1. gaseous Mg(OH)(OEt), name: ethoxo(hydroxo)magnesium: ωB97M-V//ωB97X-D3(BJ) Mg 3s weight in the excess-electron MO of the relaxed anion 58 %, O 2p weight in the excess-electron MO of the relaxed anion 6 %, share of the attached electron's orbital in the relaxed anion not accounted for by the isolated atoms' occupied shells 32 %, excess-electron orbital RMS radius (optimised anion) 2.6 angstrom
2. gaseous MgBr(OH), name: bromo(hydroxo)magnesium: ωB97M-V//ωB97X-D3(BJ) Mg 3s weight in the excess-electron MO of the relaxed anion 62 %, Br 4p weight in the excess-electron MO of the relaxed anion 7 %, share of the attached electron's orbital in the relaxed anion not accounted for by the isolated atoms' occupied shells 24 %, excess-electron orbital RMS radius (optimised anion) 2.4 angstrom
3. gaseous Mg(OEt)2, name: diethoxomagnesium: ωB97M-V//ωB97X-D3(BJ) Mg 3s weight in the excess-electron MO of the relaxed anion 59 %, O 2p weight in the excess-electron MO of the relaxed anion 5 %, share of the attached electron's orbital in the relaxed anion not accounted for by the isolated atoms' occupied shells 30 %, excess-electron orbital RMS radius (optimised anion) 2.5 angstrom
4. gaseous MgMe2, name: dimethylmagnesium: ωB97M-V//ωB97X-D3(BJ) (remark: the ion is at best metastable) Mg 3s weight in the excess-electron MO of the relaxed anion 39 %, C 2p weight in the excess-electron MO of the relaxed anion 9 %, C 2s weight in the excess-electron MO of the relaxed anion 6 %, share of the attached electron's orbital in the relaxed anion not accounted for by the isolated atoms' occupied shells 46 %, excess-electron orbital RMS radius (optimised anion) 3.4 angstrom